| Crystal | Space group | Method | Result |
|---|---|---|---|
| TbAgAs2 | Pnma, no. 62 | r²SCAN | nearest neighbours (As–As) 2.58 Å; nearest neighbours (Ag–As) 2.77 Å; nearest neighbours (Tb–As) 2.95 Å |
| Nb5AlSn2 | I4/mcm, no. 140 | r²SCAN | nearest neighbours (Al–Al) 2.58 Å; nearest neighbours (Nb–Nb) 2.58 Å; nearest neighbours (Nb–Al) 2.77 Å; nearest neighbours (Nb–Sn) 2.83 Å |
| AcGaF6 | R-3m, no. 166 | r²SCAN | nearest neighbours (Ga–F) 1.88 Å; nearest neighbours (Ac–F) 2.65 Å |
| CaLaGa3O7 | Cmm2 | r²SCAN | nearest neighbours (Ga–O) 1.80 Å; nearest neighbours (Ca–O) 2.41 Å; nearest neighbours (La–O) 2.46 Å |
| TiVB | Cmcm, no. 63 | r²SCAN | nearest neighbours (B–B) 1.79 Å; nearest neighbours (Ti–B) 2.35 Å; nearest neighbours (V–B) 2.46 Å |
| ScFe5Ga7 | Imm2, no. 44 | r²SCAN | nearest neighbours (Fe–Ga) 2.48 Å; nearest neighbours (Fe–Fe) 2.49 Å; nearest neighbours (Sc–Ga) 2.78 Å |
| Sr2Ir2Al3 | C2/m | r²SCAN | nearest neighbours (Ir–Al) 2.54 Å; nearest neighbours (Sr–Ir) 3.12 Å |
| Zr4CoAl | P4/mcc, no. 124 | r²SCAN | nearest neighbours (Zr–Co) 2.71 Å; nearest neighbours (Al–Al) 2.72 Å |
| NiRh4Ir2Pt2 | C2/m | r²SCAN | nearest neighbours (Ni–Rh) 2.64 Å; nearest neighbours (Rh–Ir) 2.65 Å; nearest neighbours (Ir–Pt) 2.68 Å |
| Ba2CuAs2 | C2/m, no. 12 | r²SCAN+rVV10 | nearest neighbours (Cu–As) 2.41 Å; nearest neighbours (Ba–As) 3.30 Å; nearest neighbours (Ba–Ba) 3.37 Å |
| Na4LaCe3S8 | R-3m, no. 166 | r²SCAN | nearest neighbours (Ce–S) 2.87 Å; nearest neighbours (La–S) 2.89 Å; nearest neighbours (Na–S) 2.97 Å |
| BaSr2IrO5 | Immm, no. 71 | r²SCAN | nearest neighbours (Ir–O) 1.92 Å; nearest neighbours (Sr–O) 2.46 Å; nearest neighbours (Ba–O) 2.92 Å |
| La8RuIr2Pd | P2/m, no. 10 | r²SCAN | nearest neighbours (La–Ru) 2.80 Å; nearest neighbours (La–Ir) 2.83 Å; nearest neighbours (La–Pd) 2.94 Å |
| Cu13Ge3WS16 | P-43n, no. 218 | r²SCAN | nearest neighbours (Cu–S) 2.25 Å; nearest neighbours (Ge–S) 2.25 Å; nearest neighbours (W–S) 2.26 Å |
| CaAlSi2 | P-3m1, no. 164 | r²SCAN | nearest neighbours (Si–Si) 2.46 Å; nearest neighbours (Al–Si) 2.47 Å; nearest neighbours (Ca–Si) 3.01 Å |
| monocalcium aluminate | P21, no. 4 | r²SCAN | nearest neighbours (Al–O) 1.74 Å; nearest neighbours (Ca–O) 2.31 Å |
| CuNiSe3 | C2/m, no. 12 | r²SCAN | nearest neighbours (Cu–Se) 2.34 Å; nearest neighbours (Ni–Se) 2.37 Å |
| SrSb2S4 | P21/c, no. 14 | r²SCAN+rVV10 | nearest neighbours (Sb–S) 2.40 Å; nearest neighbours (Sr–S) 2.97 Å |
| NaAsO3NH3 | P63, no. 173 | r²SCAN | nearest neighbours (N–H) 1.05 Å; nearest neighbours (As–O) 1.67 Å; nearest neighbours (Na–O) 2.39 Å |
| lithium trifluoroberyllate | C2/c, no. 15 | r²SCAN | nearest neighbours (Be–F) 1.51 Å; nearest neighbours (Li–F) 1.91 Å |
| Mn2Co3Ge | Cmmm, no. 65 | r²SCAN | nearest neighbours (Co–Ge) 2.41 Å; nearest neighbours (Mn–Co) 2.46 Å |
| TlMnP3O9 | Pnma, no. 62 | r²SCAN+U | nearest neighbours (P–O) 1.47 Å; nearest neighbours (Mn–O) 2.11 Å; nearest neighbours (Tl–O) 2.79 Å |
| ErCu2Ge2 | I4/mmm, no. 139 | r²SCAN | nearest neighbours (Cu–Ge) 2.41 Å; nearest neighbours (Er–Ge) 3.07 Å |
| C10H11N3O2S | Cc | r²SCAN+rVV10 | nearest neighbours (H–N) 1.02 Å; nearest neighbours (C–H) 1.08 Å; nearest neighbours (C–O) 1.23 Å; nearest neighbours (C–N) 1.34 Å; nearest neighbours (C–C) 1.39 Å; nearest neighbours (C–S) 1.75 Å |
| YAg6Al4 | P-6m2, no. 187 | r²SCAN | nearest neighbours (Ag–Al) 2.56 Å; nearest neighbours (Y–Al) 3.31 Å |
| Ce2NiCrS5 | Cmc21 | r²SCAN | nearest neighbours (Ni–S) 2.22 Å; nearest neighbours (Cr–S) 2.44 Å; nearest neighbours (Ce–S) 2.85 Å |
| MgIn2SnO6 | R3 | r²SCAN | nearest neighbours (Sn–O) 2.04 Å; nearest neighbours (Mg–O) 2.06 Å; nearest neighbours (In–O) 2.12 Å |
| C13H16N2O6S | P1 | r²SCAN+rVV10 | nearest neighbours (H–O) 1.01 Å; nearest neighbours (C–H) 1.08 Å; nearest neighbours (O–N) 1.22 Å; nearest neighbours (C–O) 1.23 Å; nearest neighbours (C–C) 1.39 Å; nearest neighbours (O–S) 1.44 Å |
| K2Li2ZrS4 | C2/m | r²SCAN | nearest neighbours (Li–S) 2.35 Å; nearest neighbours (Zr–S) 2.59 Å; nearest neighbours (K–S) 3.24 Å |
| Rb3AuPb4 | Pmmn, no. 59 | r²SCAN | nearest neighbours (Au–Pb) 2.92 Å; nearest neighbours (Rb–Au) 3.49 Å |
| Cs3Ca2F7 | I4/mmm, no. 139 | r²SCAN | nearest neighbours (Ca–F) 2.24 Å; nearest neighbours (Cs–F) 2.97 Å |
| Sr4Y2Cu4Fe2O15 | Fmmm, no. 69 | r²SCAN+U | nearest neighbours (Fe–O) 1.83 Å; nearest neighbours (Cu–O) 1.92 Å; nearest neighbours (Y–O) 2.33 Å; nearest neighbours (Sr–O) 2.60 Å |